DFT results

According to r2SCAN, ordered W<sub>0.125</sub>Mo<sub>0.875</sub>N (space group #8) (-3% biaxial strain in the (010) plane) has a longest Mo–neighbour distance in the first coordination sphere of 2.222 angstrom and an out-of-plane strain normal to (010) of 3.213 %.
According to PBE, La2WMoN6 (space group Pmm2) has a longest Mo–neighbour distance in the first coordination sphere of 1.772 angstrom.
At the PBEsol level, MoCoSi (space group #38) (+0.5% uniaxial strain along [001]) shows a longest Mo–neighbour distance in the first coordination sphere of 2.915 angstrom and an average strain perpendicular to the loading direction of -0.126 %.
At the rev-vdW-DF2 level, molybdic oxide (MoO<sub>3</sub>) (space group #63) (-1.2% uniaxial strain along [001]) shows a longest Mo–neighbour distance in the first coordination sphere of 1.679 angstrom and an average strain perpendicular to the loading direction of 0.655 %.
At the rev-vdW-DF2 level, ordered W<sub>0.25</sub>Mo<sub>0.75</sub>Te<sub>2</sub> (space group #25) shows a longest Mo–neighbour distance in the first coordination sphere of 2.734 angstrom.
At the r2SCAN level, W<sub>2</sub>MoGeSi<sub>5</sub> (space group #8) (+2% biaxial strain in the (100) plane) shows a longest Mo–neighbour distance in the first coordination sphere of 2.679 angstrom and an out-of-plane strain normal to (100) of -0.615 %.
At the r2SCAN+rVV10 level, Mo4S3Te5 (space group Cm) (-2.25% uniaxial strain along [100]) shows a longest Mo–neighbour distance in the first coordination sphere of 2.735 angstrom and an average strain perpendicular to the loading direction of 0.191 %.
At the PBE+D3(BJ) level, ordered W<sub>0.5</sub>Mo<sub>0.5</sub>O<sub>2</sub> (space group #8) (at 1.5 GPa) shows a longest Mo–neighbour distance in the first coordination sphere of 2.057 angstrom and a relative volume change of -2.422 %.
According to r2SCAN+D3(BJ), WMo3S8 (space group Imm2) (-2% uniaxial strain along [001]) has a longest Mo–neighbour distance in the first coordination sphere of 2.403 angstrom and an average strain perpendicular to the loading direction of 0.390 %.
At the PBEsol level, Mo2CrN3 (space group Cmc21) (-1.2% biaxial strain in the (001) plane) shows a longest Mo–neighbour distance in the first coordination sphere of 2.181 angstrom and an out-of-plane strain normal to (001) of 0.782 %.
According to PBE+D3(BJ), ordered SnW<sub>0.5</sub>Mo<sub>0.5</sub>S<sub>4</sub> (space group #25) has a longest Mo–neighbour distance in the first coordination sphere of 2.428 angstrom.
According to r2SCAN, ordered W<sub>0.75</sub>Mo<sub>0.25</sub>Si<sub>2</sub> (space group #10) (-1.5% biaxial strain in the (010) plane) has a longest Mo–neighbour distance in the first coordination sphere of 2.613 angstrom and an out-of-plane strain normal to (010) of 0.510 %.
According to PBE+D3(BJ), ReMo3S8 (space group Imm2) (+1.5% (010) biaxial strain) has a longest Mo–neighbour distance in the first coordination sphere of 2.446 angstrom and an out-of-plane strain normal to (010) of -0.694 %.
According to PBE, ordered W<sub>0.5</sub>Mo<sub>0.5</sub>O<sub>3</sub> (space group #11) (+1% biaxial strain in the (001) plane) has a longest Mo–neighbour distance in the first coordination sphere of 1.912 angstrom and an out-of-plane strain normal to (001) of -0.862 %.
According to PBEsol, W<sub>2</sub>MoSi<sub>6</sub> (space group #21) (+1% biaxial strain in the (100) plane) has a longest Mo–neighbour distance in the first coordination sphere of 2.700 angstrom and an out-of-plane strain normal to (100) of -0.486 %.
At the LDA level, manganese(II) molybdate (MnMoO<sub>4</sub>) (space group #65) shows a longest Mo–neighbour distance in the first coordination sphere of 1.979 angstrom.
According to r2SCAN, MoIrGe<sub>2</sub> (space group #4) (-0.8% biaxial strain in the (001) plane) has a longest Mo–neighbour distance in the first coordination sphere of 3.114 angstrom.
According to r2SCAN+D3(BJ), NbMo<sub>2</sub>WSe<sub>8</sub> (space group #25) (+1.5% biaxial strain in the (010) plane) has a longest Mo–neighbour distance in the first coordination sphere of 2.553 angstrom and an out-of-plane strain normal to (010) of -0.620 %.
According to PBE+D3(BJ), ordered W<sub>0.5</sub>Mo<sub>0.5</sub>Se<sub>1.75</sub>Te<sub>0.25</sub> (space group #6) (-2% biaxial strain in the (001) plane) has a longest Mo–neighbour distance in the first coordination sphere of 2.523 angstrom and an out-of-plane strain normal to (001) of 0.856 %.
According to r2SCAN, ordered Ta<sub>0.5</sub>Nb<sub>0.5</sub>MoAl<sub>6</sub> (space group #47) (+1.5% biaxial strain in the (001) plane) has a longest Mo–neighbour distance in the first coordination sphere of 2.882 angstrom and an out-of-plane strain normal to (001) of -0.748 %.
According to PBE, WMo (space group Cmmm) (+2% biaxial strain in the (001) plane) has a longest Mo–neighbour distance in the first coordination sphere of 2.805 angstrom and an out-of-plane strain normal to (001) of -1.759 %.
At the PBE level, TiMoSi<sub>4</sub> (space group #38) (+1% biaxial strain in the (001) plane) shows a longest Mo–neighbour distance in the first coordination sphere of 2.932 angstrom and an out-of-plane strain normal to (001) of -1.528 %.
At the PBE level, Ti<sub>3</sub>MoN<sub>2</sub> (space group #44) shows a longest Mo–neighbour distance in the first coordination sphere of 2.091 angstrom.
According to r2SCAN, AuCd-type MoIr (+1% uniaxial strain along [010]) has a longest Mo–neighbour distance in the first coordination sphere of 2.804 angstrom and an average strain perpendicular to the loading direction of -0.215 %.